DFT results

ion-pair production in the gas phase (e + SeO$_2$(OH)$_2$ → SeO(OH)$_2$⁺ + O⁻ + e) by PBE0-D3(BJ)//ωB97X-D3(BJ) (remark: not checked against measurements) -> thermochemical reaction threshold ΔE(0 K) 11.49 eV
the gas-phase dissociative electron attachment e⁻ + CrO2Cl → CrO2⁻ + Cl by PBE0-D3(BJ)//ωB97X-D3(BJ) (remark: not checked against measurements; the double hybrid and the other functionals disagree) -> thermochemical reaction threshold ΔE(0 K) 1.02 eV
Ti(NH$_3$)F$_3$*-to-Ti(NH$_2$)(HF)F$_2$* step over the N/Ti-terminated TiN(100) facet by harmonic transition-state theory on RPBE//rev-vdW-DF2 (remark: no saddle, and the path may rise further) -> log10(k$_1$/s⁻¹), forward step, T = 200 °C -2.1, log10(k$_1$/s⁻¹), forward step, T = 300 °C 0.5, log10(k$_1$/s⁻¹), forward step, T = 400 °C 2.3, decadic logarithm of the backward rate coefficient in s⁻¹ at 300 °C 12.6
adlayer of acac on Si-terminated CoSi2(111), 1.12 nm² cell, acac: acetylacetonate by optB88-vdW//rev-vdW-DF2 (remark: not checked against measurements; the surface itself rearranges) -> adsorbate formation energy, averaged over all adsorbates at 3.6/nm², with respect to CH$_4$(g), H$_2$O(g) and H$_2$(g) 4.23 eV
electron-attachment-induced cleavage of vapor-phase S$_2$F$_2$ into neutral SSF and the atomic fluorine anion, parent molecule: disulfur difluoride by PBE0-D3(BJ)//ωB97X-D3(BJ) (remark: not checked against measurements) -> thermochemical reaction threshold ΔE(0 K) -0.13 eV
rutile modification of TiO$_2$, (100) film at -3% biaxial strain, space group Pnnm, the ideal rutile cell's axes, single domain at 0 K and fixed strain by PBEsol (remark: the same calculation in r2SCAN+rVV10 missed its lab check; undoped rutile TiO2 comes out much too soft) -> large-signal out-of-plane permittivity over ±1 MV/cm 217, induced polarization along the film normal at E = 1 MV/cm 19.09 μC cm⁻², out-of-plane energy storage density at 1 MV/cm 8.39 J/cm³
inward hopping of O at the Rh (110) facet, 1.6 O atoms/nm², from its most stable site up to 2.15 Å deep to that 2.15 to 4.3 Å deep by rev-vdW-DF2 + harmonic transition-state theory -> decimal logarithm of the rate constant k in reciprocal seconds at 200 °C -0.7, decimal logarithm of the rate constant k in reciprocal seconds at 300 °C 1.7, decimal logarithm of the rate constant k in reciprocal seconds at 400 °C 3.4
wurtzite-type ZnS with calcium substituted on 16.7% of the cation sites, stress-free, one quasi-random Zn40Ca8S48 cell by HSE06 (remark: this method missed its lab check) -> computed band-gap energy (counting any defect levels) 3.36 eV
CH$_2$CCH$_2$ adsorbed on RhSi(011) (MnP type, b < a < c setting) with Si termination by RPBE//rev-vdW-DF2 (remark: the same calculation in rev-vdW-DF2 missed its lab check on binding energies) -> harmonic-oscillator adsorption free energy at 10 Pa, 200 °C 0.46 eV, harmonic-oscillator adsorption free energy at 10 Pa, 300 °C 0.74 eV, harmonic-oscillator adsorption free energy at 10 Pa, 400 °C 1.02 eV
gas-phase reaction Al(CH3CH(CH2)CH3)2(N(CH3)2) → Al(CH3CH(CH2)CH2)(CH3CH(CH2)CH3) + HN(CH3)2 by CCSD(T)//PBE0-D3(BJ) (remark: the same calculation in ωB97M-V missed its lab check on main-group barriers; the saddle lies below the separated products) -> ΔH‡(298 K), single step 169.0 kJ mol⁻¹
zinc blende aluminum arsenide, $\mathrm{Pd_{i}}$ defect by DD-RSH-CAM (remark: a lower state may be missing; a further charge may be stable; this method missed its lab check) -> upper limit of the stable charge-state range 1 e, lower end of the stable charge-state range 0.00 e
orthorhombic titanium monosilicide [Pnma, no. 62], $\mathrm{O_{i}}$ defect, most stable site, O next to 1 Si and 3 Ti by r2SCAN -> lowest of the three local vibrational mode energies of O (host atoms fixed) 56 meV, energy quantum of the second-highest of the three localised oxygen vibrations with the host held fixed 67 meV, vibrational quantum hν of O in a rigid host (stiffest of three modes) 69 meV
near-interface O vacancy in the nitrided SiO$_2$/4H-SiC system on the polar (0001) and (000-1) faces, 4.3 Å into the amorphous SiO2 from interface 2, the C face, (000-1), of 4H-SiC against nitrided SiO2, at a site bonded to 2 Si by r2SCAN (remark: one site in one model; one charge is only metastable; not converged with the cell's size; the same calculation in HSE06 missed its lab check) -> (+2/0) charge transition level above the VBM of 4H-SiC -0.24 eV
wurtzite gallium nitride [P6$_3$mc, no. 186], $\mathrm{O_{N}}$–$\mathrm{Vac_{Ga}}$ complex, charge 0, spin 1, about Cs symmetry, nucleus: Ga with 4 N at 1.87 to 1.99 Å, 3.3 Å from the atom with the most spin, mean of 2 alike by PBEsol on HSE06 geometries (remark: the ground state is unsure; the isotropic part lacks core polarization) -> ⁶⁹Ga isotropic hyperfine coupling -18.5 MHz, axial hyperfine coupling constant b of ⁶⁹Ga (with A∥ = a + 2b) -0.75 MHz
clean Ru(0001) surface, bis(ethylcyclopentadienyl)ruthenium adsorbed on a full inhibitor layer of benzaldehyde (bound by benzaldehyde → C7H5O* + ½ H2; 2.5 per nm²), less one molecule per cell,, 1.57 nm² cell, gas at 10 Pa by transition-state theory on optB88-vdW//r²SCAN+rVV10 (remark: not checked against measurements; with estimated vibrations) -> log₁₀ of the equilibrium fractional surface coverage of the undissociated molecule at 250 °C, reactions excluded -2.3
gas-phase dissociation AsCl2(NHtBu)⁻ → AsCl2⁻ + NHtBu by ωB97M-V//ωB97X-D3(BJ) (remark: not checked against measurements; a ground state's spin is unsure) -> 0 K dissociation energy 2.41 eV
baddeleyite-type hafnium oxide, $\mathrm{Nb_{Hf}}$ defect, net spin 0 μB at charge +1 and 1 μB at charge 0 by HISS (remark: this method missed its lab check) -> (+/0) defect level above the top of the valence band 4.12 eV, (+/0) defect level below the bottom of the conduction band 2.45 eV
Hf(HN(CH3)2)N adsorbed on Hf/N-terminated HfN(100) by RPBE//rev-vdW-DF2 (remark: the same calculation in rev-vdW-DF2 missed its lab check; the program warned about an electronic state) -> formation energy ΔE$_f$ with respect to solid hafnium and gaseous CH$_4$, NH$_3$ and H$_2$ 2.14 eV
orthorhombic Ir$_3$Y$_2$Si$_5$ [Ibam, no. 72], r2SCAN structure, axes c < a < b by LAK + Boltzmann transport with a constant relaxation time (remark: the same calculation in r2SCAN missed its lab check on Hall coefficients for a constant mean free path) -> ordinary low-field Hall coefficient R$_H$ for B ∥ a at 295 K (negative for electrons) 5.00 ×10⁻¹⁰ m³/C, ordinary R$_H$ (B ∥ b, B → 0, 295 K) -5.20 ×10⁻¹⁰ m³/C, ordinary Hall coefficient R$_0$ in the low-field limit (T = 295 K, H ∥ c, negative for electrons) 7.37 ×10⁻¹⁰ m³/C, 295 K ordinary Hall coeff. (low field, avg. over directions, − for electrons, + for holes) 2.39 ×10⁻¹⁰ m³/C
glassy Ta$_3$N$_5$, reaction Ta-N + H2O → Ta-OH + H-N of one molecule with one Ta-N bond, at one 2.06 Å bond picked for a low transition state, with the attacked Ta bonded to 6 N, and the leaving N to 3 Ta at angles of 103° and 119° to the bond by r²SCAN on r²SCAN+rVV10 geometries (remark: barely checked against measurements; a learned potential made the glass; other bonds change too; probably about 0.2 eV too low, to judge by coupled cluster on molecules; the search is unsure in glasses with a metal; includes the molecule's move from another atom, where it may react more easily; the attacked bond doesn't fully break) -> reaction barrier measured from the molecule's most stable state beside the bond 0.33 eV
Nd-substituted polar orthorhombic ZrO$_2$ with Nd on 6.25% of cation sites and 1.56% of the O sites vacant to compensate it, (111) film at 0% biaxial strain, one quasi-random Zr30Nd2O63 cell, single domain, axis 1 the long one and 3 along the polarization as counted from fluorite by r2SCAN (remark: not checked against measurements) -> effective piezoelectric coefficient d$_{33}$,f of a clamped film along the film normal -3.11 pm/V
HfO$_2$ in the polar orthorhombic Pca2₁ phase with Sr on 6.25% of the cation sublattice, layered by filling adjacent cation planes ⊥ b in turn, and charge-compensating vacancies on 3.12% of O sites, stress-free, Hf30Sr2O62 cell, single domain, axis 1 the long one and 3 along the polarization as counted from fluorite by r2SCAN (remark: not checked against measurements) -> elastic constant C$_{11}$ 306 GPa, elastic constant C$_{22}$ 359 GPa, elastic constant C$_{33}$ 375 GPa, elastic constant C$_{23}$ 119 GPa, elastic constant C$_{13}$ 87 GPa, elastic constant C$_{12}$ 117 GPa
bare Pt(111) surface, ordered monolayer of the thiol C12H26S (R-SH → RS* + ½ H2, R = dodecyl), 4.28 molecules per nm², 2 per cell by rev-vdW-DF2 (remark: this kind of calculation missed its lab check) -> SAM thickness (uncoated surface's top atom to molecules' top atom, H atoms excluded) 13.7 Å
a-InZnO (In:Zn = 1:2), Zn atom (bonded to 4 O at 1.94 to 2.11 Å), defect-free, quenched sample 2 by HSE06 on r²SCAN geometries (remark: such values missed their lab check; a learned potential made the glass) -> QCC C_Q for Zn-67 33.8 MHz